Zn substituted at the Ta position in non-crystalline Ta50Si20N30, mean over sites
functional: RPBE on r2SCAN geometries
remark: not checked against measurements; a learned potential made the glass; some hops differ from the host atom's; sites were chosen for an easy hop of the host's atom
binding energy of the solute–V_Ta pair at neighbouring sites (positive = bound): 0.23 eV

Hf substituted at the Ta position in non-crystalline Ta36Si14N50, mean over sites
functional: RPBE on r2SCAN geometries
remark: not checked against measurements; a learned potential made the glass; only 1 site gave a value; sites were chosen for an easy hop of the host's atom
binding energy of the solute–V_Ta pair at neighbouring sites (positive = bound): 0.48 eV
energy barrier for hopping into an adjacent Ta vacancy: 0.52 eV
ΔQ relative to Ta self-diffusion (ΔE_m − E_b, vacancy mechanism, E_b > 0 for attraction): -0.98 eV

Ru substituted at the Ta position in non-crystalline Ru37Ta37N26, mean over sites
functional: r2SCAN
remark: not checked against measurements; a learned potential made the glass; only 2 sites gave a value; sites were chosen for an easy hop of the host's atom
binding energy of the solute–V_Ta pair at neighbouring sites (positive = bound): -0.15 eV
energy barrier for hopping into an adjacent Ta vacancy: 0.96 eV
ΔQ relative to Ta self-diffusion (ΔE_m − E_b, vacancy mechanism, E_b > 0 for attraction): -0.39 eV

Au substituted at the Ta position in non-crystalline TaC, mean over sites
functional: r2SCAN
remark: not checked against measurements; a learned potential made the glass; some hops differ from the host atom's; some hops don't start from their lowest state; sites were chosen for an easy hop of the host's atom
binding energy of the solute–V_Ta pair at neighbouring sites (positive = bound): 0.77 eV